## a single Os adatom on monolayer MoSe2
r2SCAN+rVV10 results
remark: this method missed its lab check on barriers; the adatom is metastable, as it's lower once it enters or rearranges the surface; assumes that the spin changes freely along the path
hopping diffusion barrier in the easiest direction: 1.237 eV

## amorphous multicomponent oxide with In, Ga and Zn cations in a mole ratio of 1:4:1, O atom (bonded to 2 In and 2 Ga; to 1 In and 2 Ga without the defect; 3.08 Å from the defect) at interstitial H (charge +1; as a hydroxyl; nearest metals Ga at 2.4 Å, In at 2.8 Å, Ga at 2.8 Å, Ga at 3.0 Å and In at 3.1 Å)
HSE06 on r2SCAN geometries results
remark: such values missed their lab check; a learned potential made the glass
quadrupole coupling C_Q of ¹⁷O: 2.50 MHz

## amorphous In-Ga-O with In:Ga = 1:1, Ga atom (bonded to 4 O; 3.97 Å from the defect) at interstitial H (charge -1; as H on metal; nearest metals Ga at 1.5 Å, In at 2.0 Å, In at 2.8 Å, Ga at 3.1 Å and In at 3.5 Å)
LAK on r2SCAN geometries results
remark: such values missed their lab check; a learned potential made the glass; usually not the lowest form at this charge
quadrupole coupling C_Q of ⁷¹Ga: 25.8 MHz

## one additional Ni atom in a low-density amorphous SiO2 network, q = +1, mean over supercells
PBEsol on r2SCAN geometries results
remark: not checked against measurements; the glass is a bond-switching model
barrier to migrate 10 Å from its lowest site: 0.87 eV

## reaction HF + SiF(OH)(GeH3)2 → SiF2(OH)(GeH3) + GeH4 in aqueous solution, purely implicit solvation in pure water, undissociated molecules at 1 M
ωB97M-V/C-PCM//B3LYP-D4 results
remark: checked against only a few measurements
Gibbs energy of reaction at 25 °C: -143.5 kJ/mol

## Bi3SbTe6 (R-3m), substitutional F impurity at the Te site (F_Te), atomically ordered alloy, substitution at the 3a Wyckoff site, 6 neighbouring Bi atoms, average site–Bi distance 3.26 Å
r2SCAN+rVV10 results
distance from the F atom to its nearest neighbour, Bi (charge +1): 2.48 Å
displacement of the F atom from the lattice site (charge +1): 1.21 Å
distance from the F atom to its nearest neighbour, Bi (charge -1): 2.55 Å
displacement of the F atom from the lattice site (charge -1): 1.30 Å

## H interstitial adjacent to the In-terminated InP(001)/Al2O3 interface, 6.1 Å into the InP from interface 2, the lower cation-terminated (001) face of InP against Al2O3, bonded to 1 P at charge +1, bonded to 1 In at charge -1, Fermi level at the VBM of InP, against H2 molecules
HSE06 results
remark: one site in one model; not checked against measurements
formation energy (charge +1): 0.09 eV
formation energy (charge 0): 1.61 eV

## substitutional F at the O site in a-InGaZnO with In:Ga:Zn = 5:1:3
r2SCAN results
remark: a learned potential made the glass; not checked against measurements; the sites that gave a value needn't be typical; some of the neutral vacancies are shallow in r2SCAN, and may ionise in a larger cell
standard deviation over sites of the Fermi level, counted upwards from the conduction band minimum, at which the ion takes two electrons and parts into a neutral O vacancy and a distant ion (charge +1): 0.26 eV

## reaction Ti(CH3CH(CH3)O)4* → Ti(CH3CH(CH3)O)3(CH3C(CH3)O)* + H* on Si-terminated C54-TiSi2(111) precovered with 17.6 Ti per nm², supercell area of 1.82 nm²
harmonic transition-state theory on r2SCAN+rVV10//rev-vdW-DF2 results
remark: the same calculation in rev-vdW-DF2 missed its lab check on clean surfaces' barriers; may include the slab's own magnetism; an adsorbed state may be short-lived; the surface itself rearranges; only an estimate, as no saddle converged; may be too fast, as any rise to the separated fragments isn't counted
log10 of the forward rate constant in s⁻¹ (200 °C): 8.5
log10 of the forward rate constant in s⁻¹ (300 °C): 9.2
log10 of the forward rate constant in s⁻¹ (400 °C): 9.7

## bixbyite Y2O3, F–H complex (F_O–H_i), charge -1, spin 1/2, about C1 symmetry, nucleus: Y with 5 O at 2.20 to 2.34 Å and 1 F at 2.35 Å, with the most spin
HSE06 results
net spin on the atom (in its Voronoi cell): 0.202 electrons
net s spin on the atom (in its PAW sphere): 0.013 electrons
net p spin on the atom (in its PAW sphere): 0.024 electrons
net d spin on the atom (in its PAW sphere): 0.107 electrons
net f spin on the atom (in its PAW sphere): 0.003 electrons

## amorphous In-Zn-O with In:Zn = 2:1, O atom (bonded to 3 In and 1 Zn; 2.38 Å from the defect) at an O vacancy holding one H (charge -1; as H on metal; the missing O was bonded to 4 In; nearest metals In at 2.0 Å, In at 2.2 Å, In at 2.3 Å, In at 2.6 Å and Zn at 3.5 Å)
r2SCAN results
remark: not checked against measurements; a learned potential made the glass; it may ionize in a larger cell; metals trap two of the electrons, and in HSE06 such forms are almost never as stable as charge +1; without the cell's charged background, about 0.2 eV higher per unit of positive charge; with the core hole its sign may differ
initial-state O 1s binding-energy shift (relative to its element's mean in the defect-free film): 0.06 eV
initial-state O 1s binding-energy shift (relative to the same atom without the defect): 0.06 eV

## initially clean TiN(100) with 11.2 O atoms added per nm², recoil ejection of Ti from the surface, Ti launched straight out along the surface normal, E_recoil = 23.52 eV, 1×Ti-N + 4×Ti-O bonds, 0.42 Å under the highest atom, A = 0.71 nm², T = 0 K, one run
r2SCAN molecular dynamics results
force pulling the Ti back (at 5.61 fs): 4.60 eV/Å
force pulling the Ti back (at 11.52 fs): 5.78 eV/Å
force pulling the Ti back (at 16.82 fs): 8.82 eV/Å
force pulling the Ti back (at 24.06 fs): 7.95 eV/Å
force pulling the Ti back (at 32.76 fs): 5.99 eV/Å
force pulling the Ti back (at 41.44 fs): 3.31 eV/Å

## monoclinic ZrO2 (P21/c), interstitial Mo
r2SCAN with HSE06 band edges results
remark: a lower state may be missing; a charge may not be stable
lowest stable charge: -2 e

## HCOO on EtCp-precovered Ir(211) (1.6 EtCp/nm²), supercell area of 1.82 nm²
r2SCAN+rVV10//rev-vdW-DF2 results
remark: the same calculation in rev-vdW-DF2 missed its lab check on clean surfaces; the clean surface's cell may differ in width
change in adsorption energy from the clean surface (positive if weaker): 0.02 eV

## non-crystalline GeS2, reaction Ge-S + H2 → Ge-H + H-S of one molecule with one Ge-S bond, attack at the Ge of one GeS4 unit, 2.26 Å bond taken as typical, leaving S shared by 2 Ge with a bridging angle of 83°
r2SCAN+rVV10 results
remark: barely checked against measurements; a learned potential made the glass; probably about 0.2 eV too low, to judge by coupled cluster on molecules
transition-state energy (relative to the free gas and the empty glass): 2.02 eV
activation barrier (from the molecule's lowest state beside the bond): 2.06 eV

## adsorbate-free rutile GeO2(110), etch step *GeF3 + HF(g) → *GeF3-F + H (on 1 O) (HF splitting its H-F bond; once the site has reacted with 3 HF), cell area 1.07 nm²
r2SCAN+rVV10 results
remark: sensitive to the slab's thickness
length of the new Ge-F bond in the product: 1.79 Å

## Cl loss from Si2Cl6* to give SiCl2SiCl3* and Cl* on the Si-terminated (112) facet of tetragonal-phase MoSi2 already carrying 4.8 Br adatoms per nm², supercell area of 1.24 nm²
RPBE//rev-vdW-DF2 results
remark: the surface itself rearranges; the layer rearranges into a higher form than its reference, and a lower one may exist; the saddle is mainly another motion than the bond's breaking; the reactant is unbound in this method, so this means little
activation barrier from the adsorbed reactant: 3.32 eV

## Mo(110)/wz-Al0.67Sc0.33N(0001)/Mo(110) heterostructure under short-circuit conditions, 8 cation planes thick, ordered alloy with zigzag chains of the rarer cation, bcc Mo strained to fit the film, abrupt single-domain model, with Al in place of all the outermost cations at its top interface, polarized away from the top interface, planes counted from the interface that the polarization points away from
r2SCAN+rVV10 results
remark: not checked against measurements
mean cation Bader charge in cation plane 7: 2.22 e
mean cation Bader charge in cation plane 8: 2.03 e

## bare wurtzite ZnO(10-10), ordered monolayer of the carboxylic acid C13H10O2 (R-COOH → RCOO* + H*, R = biphenyl-4-yl, H* on a surface anion), 2.98 molecules per nm², 1 per cell
rev-vdW-DF2 results
remark: this kind of calculation missed its lab check; such tilts were far too large
tilt of the tails from the surface normal: 49 degrees

## B1 MgO, B–vacancy complex (B_Mg–V_Mg), charge 0, spin 1/2, about Cs symmetry, nucleus: O with 6 Mg at 2.08 to 2.14 Å, 2.93 Å from the atom with the most spin, mean of 2 alike
r2SCAN on HSE06 geometries results
remark: HSE06, which gave the structure, may spread the hole too far
quadrupole coupling eQVzz/h of ¹⁷O: -0.64 MHz
net spin on the atom (in its Voronoi cell): 0.032 electrons

## saddle point for the gas-phase TiI4 + In(CH3)3 → Ti(CH3)I3 + In(CH3)2I ligand-exchange reaction, on the singlet potential energy surface
ωB97X-D3(BJ) results
In-I distance (forming bond): 2.96 Å
In-I Mayer bond order (forming bond): 0.24

## Ga–N bond cleavage in Ga(OH)2(H2O)-NH2 (a cluster model of GaN) by HF in aqueous solution, 3 additional explicit water molecules, 1 M etchant, pathway in which the metal first binds the incoming group
PBE0-D3(BJ)/SMD//B3LYP-D4 results
remark: this method missed its lab check; includes the metal's uptake of water; the metal may hold too few waters
Gibbs energy of the reactant complex relative to the separated reactants (25 °C): 2.0 kJ/mol

## hydroxylated α-cristobalite SiO2(101) (single silanols, 4.9 OH/nm²), N atom (in Cl3H2NTa; bonded to 2 H and Ta) of the adsorbed product of the step O-TaCl4* + NH3 → O-TaCl3(NH2)* + HCl (earlier: TaCl5 binds at O-H and loses Cl as HCl), areal coverage of 0.61 per square nanometer
r2SCAN+rVV10 results
remark: the product may have lower forms
bond length N-H: 1.01 Å
bond length N-Ta: 1.93 Å
height above the adsorbate-free surface's top heavy atom: 2.4 Å

## O vacancy with 2 added H atoms near the amorphous HfO2/amorphous SiO2 interface, a-SiO2 side of interface 1, d = 0.8 Å
HISS results
remark: one site in one model; the same calculation in HSE06 missed its lab check
transition level above valence band of amorphous HfO2 (+2/0): 3.57 eV

## amorphous In-Ga-O with In:Ga = 1:2, O atom (bonded to 3 Ga at 1.90 to 1.93 Å), quenched, defect-free, sample ID 5
r2SCAN results
remark: such values missed their lab check; a learned potential made the glass
quadrupole coupling C_Q of ¹⁷O: 3.82 MHz
field-gradient asymmetry η: 0.76

## Al substituting for Ga near the a-HfO2/a-InGaZnO4 interface, a-InGaZnO4 side of interface 1, d = 2.9 Å
HSE06 results
remark: one site in one model; involves a charge at which the stack's own anions bond to each other; this method missed its lab check
transition level above valence band of amorphous InGaZnO4 (+2/0): 1.07 eV

## amorphous In-Ga-O with In:Ga = 1:5, O atom (bonded to 3 Ga; 3.58 Å from the defect) at an O vacancy (charge 0; the missing O was bonded to 3 Ga; nearest metals Ga at 1.5 Å, Ga at 1.8 Å, Ga at 2.4 Å, Ga at 2.9 Å and In at 3.6 Å)
LAK on r2SCAN geometries results
remark: such values missed their lab check; a learned potential made the glass
quadrupole coupling C_Q of ¹⁷O: 4.46 MHz

## aqueous cleavage of the Si-N bond of Si(OPO(OH)2)(OH)2-NHSiH3 (a cluster model of nitride in phosphoric acid) by HF with HCl, reactants plus 3 explicit H2O, preformed etchant complex conc. 1 M, associative mechanism
r2SCAN-D4/SMD//B3LYP-D4 results
remark: this method missed its lab check; ωB97M-V's Si-N barriers are far below those from measured etch rates
Gibbs energy barrier at 25 °C (largest rise from the reactants or any minimum reached first): 19.4 kJ/mol
log10 of the Eyring rate per bond in s⁻¹ (25 °C, 1 mol/L of preassociated etchant): 9.4

## gas-phase protolysis Si(CH3)4 + CH3C(O)OH → Si(CH3)3(OC(CH3)(O)) + CH4
ωB97X-D3(BJ) results
reaction entropy at 298 K and 1 bar: -12.4 J/(mol K)
zero-point contribution to the reaction enthalpy: -3.6 kJ/mol

## W(CH3)6* + H* ⟶ W(CH3)5* + CH4* over the Si-terminated tetragonal-phase WSi2(112) slab precovered with 7.2 H atoms per nm², supercell area of 1.24 nm²
optB88-vdW//rev-vdW-DF2 results
remark: the same calculation in rev-vdW-DF2 missed its lab check on clean surfaces' barriers
energy of the transition state less that on the clean surface, both relative to the gas: -0.28 eV

## TaN (P-6m2), (10-10) cleavage through a layer of interstitial B, WC-type structure, 2.95 B per nm² or 1 per 4 primitive surface cells, neutral cell, cleaved between planes 1.70 Å apart, N-terminated on one side and Ta-terminated on the other
r2SCAN results
remark: r2SCAN probably overstates the clean faces' magnetism
rigid separation energy (rigidly separated, far apart): 5.867 J/m²

## free-standing HfO2 slab (parent phase: monoclinic P21/c, orientation: (-111), cation layers: 6), 1 Hf of the outermost cation layer replaced by Mg, with 1 O vacancy, per 44 Å² cell, no adsorbates
r2SCAN+rVV10 results
remark: not checked against measurements
mean change on doping in the bond vectors of cation layer 1 (counted from the face near the dopants): 0.43 Å
mean change on doping in the bond vectors of cation layer 2 (counted from the face near the dopants): 0.09 Å
mean change on doping in the bond vectors of cation layer 3 (counted from the face near the dopants): 0.03 Å
mean change on doping in the bond vectors of cation layer 4 (counted from the face near the dopants): 0.01 Å
mean change on doping in the bond vectors of cation layer 5 (counted from the face near the dopants): 0.01 Å
mean change on doping in the bond vectors of cation layer 6 (counted from the face near the dopants): 0.01 Å